Computed values

ScPd6Sn2 [C2/m], 119Sn Mössbauer spectrum by r2SCAN meta-GGA → δIS (Sn, rel. to CaSnO3 or SnO2) 1.45 mm/s, Sn quadrupole splitting 0.36 mm/s, principal EFG component Vzz at the Sn site -4.31 ×10²¹ V/m², EFG asymmetry parameter η at the Sn site 0.16
Zr3Sn2S8 [C2/m], 119Sn Mössbauer spectrum by r2SCAN+rVV10 → δIS (Sn, rel. to CaSnO3 or SnO2) 3.80 mm/s, Sn quadrupole splitting -0.37 mm/s, principal EFG component Vzz at the Sn site 3.89 ×10²¹ V/m², EFG asymmetry parameter η at the Sn site 0.96
Ni1 Pd1 Sc1 Sn1 [F-43m, cubic], recoil-free γ-ray resonance absorption by tin-119 by r2SCAN meta-GGA → δIS (Sn, rel. to CaSnO3 or SnO2) 1.36 mm/s, Sn quadrupole splitting 0.00 mm/s
Au1 Mg1 Sc1 Sn1 [Pmmm, orthorhombic], recoil-free γ-ray resonance absorption by tin-119 by r2SCAN meta-GGA → δIS (Sn, rel. to CaSnO3 or SnO2) 1.94 mm/s, Sn quadrupole splitting -1.87 mm/s, principal EFG component Vzz at the Sn site 20.3 ×10²¹ V/m², EFG asymmetry parameter η at the Sn site 0.85
Au3 Sn2 Ti4 [C2/m, monoclinic], recoil-free γ-ray resonance absorption by tin-119 by r2SCAN meta-GGA → δIS (Sn, rel. to CaSnO3 or SnO2) 1.68 mm/s, Sn quadrupole splitting 1.63 mm/s, principal EFG component Vzz at the Sn site -18.3 ×10²¹ V/m², EFG asymmetry parameter η at the Sn site 0.65
Hf3 Ni1 Sn2 Zr3 [P-62m, hexagonal], recoil-free γ-ray resonance absorption by tin-119 by r2SCAN meta-GGA → δIS (Sn, rel. to CaSnO3 or SnO2) 1.69 mm/s, Sn quadrupole splitting -1.02 mm/s, principal EFG component Vzz at the Sn site 12.3 ×10²¹ V/m², EFG asymmetry parameter η at the Sn site 0.00
Ca1 Rb2 Se4 Sn2 [C2/m, monoclinic], recoil-free γ-ray resonance absorption by tin-119 by r2SCAN+rVV10 → δIS (Sn, rel. to CaSnO3 or SnO2) 2.83 mm/s, Sn quadrupole splitting 1.02 mm/s, principal EFG component Vzz at the Sn site -12.2 ×10²¹ V/m², EFG asymmetry parameter η at the Sn site 0.13
Pd6 Sn2 Sr3 [Im-3m, cubic], recoil-free γ-ray resonance absorption by tin-119 by r2SCAN meta-GGA → δIS (Sn, rel. to CaSnO3 or SnO2) 1.72 mm/s, Sn quadrupole splitting -0.72 mm/s, principal EFG component Vzz at the Sn site 8.68 ×10²¹ V/m², EFG asymmetry parameter η at the Sn site 0.00
Ag1 Li2 Sn2 [I4_1/amd, tetragonal], recoil-free γ-ray resonance absorption by tin-119 by r2SCAN meta-GGA → δIS (Sn, rel. to CaSnO3 or SnO2) 2.01 mm/s, Sn quadrupole splitting -0.77 mm/s, principal EFG component Vzz at the Sn site 8.66 ×10²¹ V/m², EFG asymmetry parameter η at the Sn site 0.65
In1 Sn1 Sr1 Zn2 [I4mm, tetragonal], recoil-free γ-ray resonance absorption by tin-119 by r2SCAN meta-GGA → δIS (Sn, rel. to CaSnO3 or SnO2) 1.87 mm/s, Sn quadrupole splitting -0.31 mm/s, principal EFG component Vzz at the Sn site 3.77 ×10²¹ V/m², EFG asymmetry parameter η at the Sn site 0.00
S1 Sn1 [P3m1, trigonal], recoil-free γ-ray resonance absorption by tin-119 by r2SCAN+rVV10 → δIS (Sn, rel. to CaSnO3 or SnO2) 3.18 mm/s, Sn quadrupole splitting 1.17 mm/s, principal EFG component Vzz at the Sn site -14.2 ×10²¹ V/m², EFG asymmetry parameter η at the Sn site 0.00
Li4 Sn1 Tl3 [I4/mmm, tetragonal], recoil-free γ-ray resonance absorption by tin-119 by r2SCAN meta-GGA → δIS (Sn, rel. to CaSnO3 or SnO2) 2.25 mm/s, Sn quadrupole splitting -0.57 mm/s, principal EFG component Vzz at the Sn site 6.88 ×10²¹ V/m², EFG asymmetry parameter η at the Sn site 0.00
N2 Se1 Sn1 Ti4 [P-6m2, hexagonal], recoil-free γ-ray resonance absorption by tin-119 by r2SCAN meta-GGA → δIS (Sn, rel. to CaSnO3 or SnO2) 2.05 mm/s, Sn quadrupole splitting 2.36 mm/s, principal EFG component Vzz at the Sn site -28.5 ×10²¹ V/m², EFG asymmetry parameter η at the Sn site 0.00
Mg5Rh6Sn [Cmmm], 119Sn Mössbauer spectrum by r2SCAN meta-GGA → δIS (Sn, rel. to CaSnO3 or SnO2) 1.29 mm/s, Sn quadrupole splitting 0.04 mm/s, principal EFG component Vzz at the Sn site -0.47 ×10²¹ V/m², EFG asymmetry parameter η at the Sn site 0.59
Rh3 Sn1 Ti2 [P-3m1, trigonal], recoil-free γ-ray resonance absorption by tin-119 by r2SCAN meta-GGA → δIS (Sn, rel. to CaSnO3 or SnO2) 1.30 mm/s, Sn quadrupole splitting 0.38 mm/s, principal EFG component Vzz at the Sn site -4.62 ×10²¹ V/m², EFG asymmetry parameter η at the Sn site 0.00
Ba3 S5 Sn1 [I4/mcm, tetragonal], recoil-free γ-ray resonance absorption by tin-119 by r2SCAN+rVV10 → δIS (Sn, rel. to CaSnO3 or SnO2) 1.17 mm/s, Sn quadrupole splitting 0.29 mm/s, principal EFG component Vzz at the Sn site -3.54 ×10²¹ V/m², EFG asymmetry parameter η at the Sn site 0.00
F5 Sc1 Sn1 [C2/c, monoclinic], recoil-free γ-ray resonance absorption by tin-119 by r2SCAN meta-GGA → δIS (Sn, rel. to CaSnO3 or SnO2) 3.72 mm/s, Sn quadrupole splitting 1.43 mm/s, principal EFG component Vzz at the Sn site -16.4 ×10²¹ V/m², EFG asymmetry parameter η at the Sn site 0.57
Ag6 Ga1 Sn1 [P4/mmm, tetragonal], recoil-free γ-ray resonance absorption by tin-119 by r2SCAN meta-GGA → δIS (Sn, rel. to CaSnO3 or SnO2) 2.13 mm/s, Sn quadrupole splitting -0.11 mm/s, principal EFG component Vzz at the Sn site 1.34 ×10²¹ V/m², EFG asymmetry parameter η at the Sn site 0.00
V4SnC2Sb [P-6m2], 119Sn Mössbauer spectrum by r2SCAN meta-GGA → δIS (Sn, rel. to CaSnO3 or SnO2) 2.02 mm/s, Sn quadrupole splitting 2.35 mm/s, principal EFG component Vzz at the Sn site -28.3 ×10²¹ V/m², EFG asymmetry parameter η at the Sn site 0.00
Mg3 Se4 Sn1 [I-42m, tetragonal], recoil-free γ-ray resonance absorption by tin-119 by r2SCAN+rVV10 → δIS (Sn, rel. to CaSnO3 or SnO2) 3.98 mm/s, Sn quadrupole splitting -0.02 mm/s, principal EFG component Vzz at the Sn site 0.22 ×10²¹ V/m², EFG asymmetry parameter η at the Sn site 0.00
Pt5 Si1 Sn1 [P4/mmm, tetragonal], recoil-free γ-ray resonance absorption by tin-119 by r2SCAN meta-GGA → δIS (Sn, rel. to CaSnO3 or SnO2) 1.33 mm/s, Sn quadrupole splitting -0.24 mm/s, principal EFG component Vzz at the Sn site 2.95 ×10²¹ V/m², EFG asymmetry parameter η at the Sn site 0.00
Ca5 Pt2 Sn1 [I4/mcm, tetragonal], recoil-free γ-ray resonance absorption by tin-119 by r2SCAN meta-GGA → δIS (Sn, rel. to CaSnO3 or SnO2) 1.92 mm/s, Sn quadrupole splitting -0.12 mm/s, principal EFG component Vzz at the Sn site 1.39 ×10²¹ V/m², EFG asymmetry parameter η at the Sn site 0.00
Se3 Sn1 Tl1 [P-1, triclinic], recoil-free γ-ray resonance absorption by tin-119 by r2SCAN+rVV10 → δIS (Sn, rel. to CaSnO3 or SnO2) 1.54 mm/s, Sn quadrupole splitting 0.31 mm/s, principal EFG component Vzz at the Sn site 3.28 ×10²¹ V/m², EFG asymmetry parameter η at the Sn site 0.99
In2 Sn1 Sr8 [Immm, orthorhombic], recoil-free γ-ray resonance absorption by tin-119 by r2SCAN meta-GGA → δIS (Sn, rel. to CaSnO3 or SnO2) 1.83 mm/s, Sn quadrupole splitting 0.65 mm/s, principal EFG component Vzz at the Sn site -7.74 ×10²¹ V/m², EFG asymmetry parameter η at the Sn site 0.19